First-principles data

[r2SCAN] TiNiRhGe (space group I-4m2, No. 119): average Bader charge of Ti = 1.44 e, average Bader charge of Ni = -0.26 e, average Bader charge of Rh = -0.94 e, average Bader charge of Ge = -0.24 e
[r2SCAN+rVV10] chalcopyrite ZnSiSb2: ratio of bulk modulus to shear modulus = 1.70, longitudinal sound velocity vL = 4.54 km/s, transverse wave speed cT = 2.61 km/s, vm = 2.90 km/s, Debye temperature = 287 K, minimum phonon thermal conductivity = 0.60 W/(m·K)
[HSE06] BaAlF6 (space group R-3m, No. 166): calculated bandgap Eg for a single spin orientation = 10.94 eV
[r2SCAN] Li2PaMoO6 (space group P-1, No. 2): ⟨V_Bader⟩(Li) = 3.0 Å³, ⟨V_Bader⟩(Pa) = 16.0 Å³, ⟨V_Bader⟩(Mo) = 9.3 Å³, ⟨V_Bader⟩(O) = 14.2 Å³
[r2SCAN] AuNbSe2 (space group P63/mmc, No. 194): real dielectric function ε1(633 nm) = 8.6, imaginary dielectric function ε2(633 nm) = 9.8
[r2SCAN+rVV10] In3Te2Se2 (space group C2/m): elastic constant C11 = 80.6 GPa, elastic constant C12 = 27.4 GPa, elastic constant C13 = 29.4 GPa, elastic constant C22 = 92.1 GPa, elastic constant C23 = 24.3 GPa, elastic constant C33 = 78.4 GPa
[r2SCAN] ThRhSn (space group P-62m, No. 189): orbital-resolved DOS at EF for Th 6d (eV⁻¹ per Th atom) = 0.27, orbital-resolved DOS at EF for Th 5f (eV⁻¹ per Th atom) = 0.065, orbital-resolved DOS at EF for Rh 4d (eV⁻¹ per Rh atom) = 0.14, orbital-resolved DOS at EF for Sn 5s (eV⁻¹ per Sn atom) = 0.016, orbital-resolved DOS at EF for Sn 5p (eV⁻¹ per Sn atom) = 0.083
[r2SCAN] Pd4Cu3Zn (space group I4/mmm, No. 139): compression modulus = 171 GPa